Q: What does r²SCAN give for Ru3Ga2B2 (Cmmm) (on the lattice of Ru3Al2B2)?
A: The bulk elastic modulus is 266 GPa.

Task: estimate the PBEsol result for KNdO₂ (No. 166) (biaxially strained by +1.5% in the (101̄0) plane, cell otherwise fixed).
Answer: net magnetization 0.75 μ_B/atom